- Rh2VO6 (P321): r²SCAN first-neighbor distance r(V–O) 1.84 Å, first-neighbor distance r(Rh–O) 1.98 Å
- LiCd2InS4 (Cm): r²SCAN electron effective mass along the b axis 0.22 m0, conduction-band effective mass at 23° from the normal to the (001) plane 0.25 m0, effective electron mass at 4° to the [10−1] direction 0.27 m0
- MgPS2Se (C2/m): r2SCAN+rVV10 pressure derivative of the band gap -50.8 meV/GPa, computed slope of Eg versus the natural logarithm of volume 1.15 eV, computed direct-gap volume deformation potential aV 1.07 eV, modulus of hydrostatic compression 22.6 GPa
- BaV10O17 (C2/c): r2SCAN+U m*_DOS (electrons) 6.0 m0, effective density of states in the conduction band at room temperature 3.6e+20 cm^-3, separation between the lowest conduction band and the next one of the same spin 0.00 eV, energy separation to the opposite-spin conduction band minimum 0.48 eV, hole effective mass mp* 24 m0, valence-band density-of-states effective mass 11 m0
- In3MnO6 (R-3): r2SCAN+U conduction-band effective mass 0.44 m0
- Pr2(C2O4)(HPO3)2·4H2O (P-1): r²SCAN number of electrons in occupied 5d states per Pr atom 1.1, barycentre of the filled part of the Pr 5d band referenced to the valence band edge Ev -3.27 eV, number of electrons in occupied 1s states per H atom 0.5, barycentre of the filled part of the H 1s band referenced to the valence band edge Ev -5.36 eV, number of electrons in occupied 2p states per C atom 1.8, barycentre of the filled part of the C 2p band referenced to the valence band edge Ev -6.03 eV
- PdSiTi (Pnma): r²SCAN average Bader volume per Ti atom 10.4 Å³, average Bader volume per Pd atom 18.1 Å³, average Bader volume per Si atom 15.5 Å³
- V5Sn (Cmmm): r²SCAN nearest-neighbour V–V distance 2.53 Å, first-neighbor distance r(V–Sn) 2.70 Å